First-principles data

compound & case & functional & remark & +1/0 thermodynamic transition level with respect to the VBM of bixbyite In$_2$O$_3$ [eV] \\
\hline
interstitial O atom close to the interface of a-Al$_2$O$_3$ with bixbyite-type In$_2$O$_3$(001) & layer: amorphous Al$_2$O$_3$, distance from interface 2: 0.4 Å, bonded atoms: 2 Al + 1 In (charge +2), 4 Al (charge -2) & r2SCAN meta-GGA & one site in one model; one charge is only metastable; the glass itself may hold the carrier; the defect moves or rebonds away from this site; its depth differs with its charge; the same calculation in HSE06 missed its lab check & 0.34 \\